Crystal; Method; Remark; n-type Schottky barrier [eV]; p-type Schottky barrier [eV]
orthorhombic Ti6Ge5 (010)/bixbyite Gd2O3 (110) stack; r2SCAN+rVV10 with HSE06 band edges; "this method failed a lab check: a barrier's change between two metals on one substrate; 4f levels left out"; 1.39; 4.01